* orthorhombic NpCa2O4 [#55]: r2SCAN calculated direct gap Eg^dir 1.58 eV, calculated E_gap with SO coupling 1.41 eV
* monoclinic Mn5FrSe8 [#12]: HSE06 calculated VBM–CBM gap 0.0 eV
* Sr2Ni8P [Amm2]: r2SCAN shortest Ni–P bond length 2.22 angstrom, Ni–Ni nearest-neighbor distance 2.40 angstrom, shortest Sr–Ni bond length 2.89 angstrom
* Nb6Ni7 [R-3m]: r2SCAN average volume per atom 14 A^3/atom